{"formula": "the reaction MoH* + H* → Mo* + H2* on Si-terminated Mo5Si3(110)", "xc": "harmonic transition-state theory on RPBE//rev-vdW-DF2", "remark": "only an estimate, as no saddle converged", "log10 of the forward rate coefficient in s⁻¹ per surface site at 200 °C, for unit coverages of the reactants": 3.2, "log10 of the forward rate coefficient in s⁻¹ per surface site at 300 °C, for unit coverages of the reactants": 5.0, "log10 of the forward rate coefficient in s⁻¹ per surface site at 400 °C, for unit coverages of the reactants": 6.2, "log₁₀(k_−1/s⁻¹), reverse step, per site with θ = 1 for each reacting adsorbate, T = 300 °C": 9.4}
{"formula": "H-transfer step from adsorbed HCOOH to the Mo(321) surface, HCOOH* → HCOO* + H*", "xc": "harmonic transition-state theory on optB88-vdW//rev-vdW-DF2", "remark": "the same calculation in rev-vdW-DF2 missed its lab check on barriers", "log10 kf(200 °C) in s⁻¹": 7.3, "log10 kf(300 °C) in s⁻¹": 8.2, "log10 kf(400 °C) in s⁻¹": 8.9, "log₁₀(k_−1/s⁻¹), reverse step, per site with θ = 1 for each reacting adsorbate, T = 300 °C": -5.9, "log10 of the reaction probability per incident gas molecule at 300 °C": 0.0}
{"formula": "c-[C(CHCH3)CHCHCHCHCH]* + O* → c-[C(CHCH2)CHCHCHCHCH]* + OH* on Ru(10-11)", "xc": "harmonic transition-state theory on optB88-vdW//rev-vdW-DF2", "remark": "the same calculation in rev-vdW-DF2 missed its lab check on barriers", "log10 of the forward rate coefficient in s⁻¹ per surface site at 200 °C, for unit coverages of the reactants": 0.0, "log10 of the forward rate coefficient in s⁻¹ per surface site at 300 °C, for unit coverages of the reactants": 2.2, "log10 of the forward rate coefficient in s⁻¹ per surface site at 400 °C, for unit coverages of the reactants": 3.8, "log₁₀(k_−1/s⁻¹), reverse step, per site with θ = 1 for each reacting adsorbate, T = 300 °C": 3.4}
{"formula": "reaction Ti(CH3NCH2)(N(CH3)2)3* → Ti(N(CH3)2)3* + CH3NCH2* on Si-terminated C49-TiSi2(021) (axes a < c < b)", "xc": "harmonic transition-state theory on optB88-vdW//rev-vdW-DF2", "remark": "the same calculation in rev-vdW-DF2 missed its lab check on barriers; the saddle has no imaginary mode on a rigid slab; the barrier may be too low, as DFT didn't follow the whole path", "log10 kf(200 °C) in s⁻¹": -0.5, "log10 kf(300 °C) in s⁻¹": 1.8, "log10 kf(400 °C) in s⁻¹": 3.4, "log₁₀(k_−1/s⁻¹), reverse step, per site with θ = 1 for each reacting adsorbate, T = 300 °C": 0.3}
{"formula": "Mo(CO)6* dissociation to Mo(CO)5* and CO* on the silicon-terminated hexagonal MoSi2(10-11) surface", "xc": "harmonic transition-state theory on rev-vdW-DF2", "remark": "this method missed its lab check on barriers", "log10 kf(200 °C) in s⁻¹": 2.3, "log10 kf(300 °C) in s⁻¹": 3.9, "log10 kf(400 °C) in s⁻¹": 5.0, "log10 of the reaction probability per incident gas molecule at 300 °C": -9.4}
{"formula": "Al(CH3)2I(ads) → Al(CH3)I(ads) + CH3(ads) on Cu(111)", "xc": "harmonic transition-state theory on RPBE//rev-vdW-DF2", "log10 kf(200 °C) in s⁻¹": 3.9, "log10 kf(300 °C) in s⁻¹": 5.3, "log10 kf(400 °C) in s⁻¹": 6.3, "log10 of the reaction probability per incident gas molecule at 300 °C": -8.0}
{"formula": "elementary step SiBr2Cl2* → SiBr2Cl* + Cl* on the Si-terminated (210) surface of TiSi (cell with b < c < a)", "xc": "harmonic transition-state theory on rev-vdW-DF2", "remark": "this method missed its lab check on barriers; only an estimate, as no saddle converged", "log10 kf(200 °C) in s⁻¹": 9.3, "log10 kf(300 °C) in s⁻¹": 9.9, "log10 kf(400 °C) in s⁻¹": 10.2, "log₁₀(k_−1/s⁻¹), reverse step, per site with θ = 1 for each reacting adsorbate, T = 300 °C": -7.1, "log10 of the reaction probability per incident gas molecule at 300 °C": -1.2}
{"formula": "B2* -> 2 B* on Al-terminated RuAl(100)", "xc": "harmonic transition-state theory on RPBE//rev-vdW-DF2", "remark": "the saddle has no imaginary mode on a rigid slab", "log10 kf(200 °C) in s⁻¹": 1.5, "log10 kf(300 °C) in s⁻¹": 3.6, "log10 kf(400 °C) in s⁻¹": 5.1}
{"formula": "SiHOC(CF3)(CHC(CF3)(O))_ad → hfac_ad + SiH_ad at the iridium (111) surface", "case": "hfac: hexafluoroacetylacetonate", "xc": "harmonic transition-state theory on r2SCAN+rVV10//rev-vdW-DF2", "remark": "the same calculation in rev-vdW-DF2 missed its lab check on barriers", "log10 kf(200 °C) in s⁻¹": 5.8, "log10 kf(300 °C) in s⁻¹": 7.2, "log10 kf(400 °C) in s⁻¹": 8.1, "log₁₀(k_−1/s⁻¹), reverse step, per site with θ = 1 for each reacting adsorbate, T = 300 °C": 8.5}
{"formula": "SiClF3_ads → SiClF2_ads + F_ads on silicon-terminated tetragonal WSi2(112)", "xc": "harmonic transition-state theory on RPBE//rev-vdW-DF2", "remark": "the reactant is unbound in this method, so this means little", "log10 kf(200 °C) in s⁻¹": 2.4, "log10 kf(300 °C) in s⁻¹": 4.0, "log10 kf(400 °C) in s⁻¹": 5.2}
{"formula": "elementary step SiBr* → Br* + Si* on the Si-terminated TaSi2(10-12) slab", "xc": "harmonic transition-state theory on rev-vdW-DF2", "remark": "this method missed its lab check on barriers; the saddle has no imaginary mode on a rigid slab; an earlier saddle may be higher", "log10 kf(200 °C) in s⁻¹": 7.1, "log10 kf(300 °C) in s⁻¹": 8.1, "log10 kf(400 °C) in s⁻¹": 8.7, "log₁₀(k_−1/s⁻¹), reverse step, per site with θ = 1 for each reacting adsorbate, T = 300 °C": 6.9}
{"formula": "reaction Hf(CH3)2(Cp)* → Hf(CH3)(Cp)* + CH3* on Si-terminated HfSi(210) (axes b < c < a)", "xc": "harmonic transition-state theory on rev-vdW-DF2", "remark": "this method missed its lab check on barriers", "log10 kf(200 °C) in s⁻¹": 4.8, "log10 kf(300 °C) in s⁻¹": 6.2, "log10 kf(400 °C) in s⁻¹": 7.2, "log₁₀(k_−1/s⁻¹), reverse step, per site with θ = 1 for each reacting adsorbate, T = 300 °C": 9.2}